Calculated properties

Q: What does r2SCAN+DMFT at 600 K give for Sr₂FeGaAsO₃ in P4/nmm, #129 (double counting: following, bands: r2scan, kelvin: 600)?
A: The share of the density of states projected onto magnetic ions at the poorer gap edge in dynamical mean-field theory (0 if there is no gap or a wide band sets it) is 0.00 %.

Q: What does PBEsol+DMFT at 600 K with a fixed double counting give for CsTi₃Bi₅ in P6/mmm, #191 (double counting: fixed, kelvin: 600)?
A: The share of the density of states projected onto magnetic ions at the poorer gap edge in dynamical mean-field theory (0 if there is no gap or a wide band sets it) is 0.00 %.

Q: What does PBEsol+DMFT at 600 K give for CrNb₆O₄ in P4/mmm, #123 (double counting: following, bands: pbesol, kelvin: 600)?
A: The share of the density of states projected onto magnetic ions at the poorer gap edge in dynamical mean-field theory (0 if there is no gap or a wide band sets it) is 0.00 %.

Task: estimate the r2SCAN+DMFT at 600 K with a fixed double counting result for Zr₄MnRuO in F4̄3m, #216 (double counting: fixed, bands: r2scan, kelvin: 600).
Answer: share of the density of states projected onto magnetic ions at the poorer gap edge in dynamical mean-field theory (0 if there is no gap or a wide band sets it) 0.00 %